Crystal & Space group & Case & Theory & V/N [Å³ per atom] \\
\hline
ReWO$_{6}$ & P4/mmm & pressurized to 6 GPa & PBEsol & 13.2 \\